DFT results

1. Ga2CuTe4 (#121): r2SCAN+rVV10 principal plasma energy ratio ħω_p,mid/ħω_p,max 1, integrated solar absorptance A_sol of an optically flat surface 67 %, daylight transmittance at a film thickness of 10 nm 63 %, plasmonic quality factor −ε1/ε2 at 633 nm 0.00, reflectivity at 633 nm 22 %, 633 nm reflectivity contrast between light polarizations 10 points